Computed values

amorphous InGaZnO4, Ga atom (bonded to 4 O; 3.57 Å from the defect) at interstitial H (charge +1; as a hydroxyl; nearest metals Ga at 2.4 Å, Ga at 2.6 Å, In at 2.7 Å, In at 2.8 Å and In at 2.8 Å) / LAK on r²SCAN geometries (remark: such values missed their lab check; a learned potential made the glass) / nuclear quadrupole coupling constant C_Q of ⁷¹Ga -14.8 MHz